Computed values

HSE06 run on ordered InSb0.2As0.8 in #82 finished: calculated band gap E_g = 0.29 eV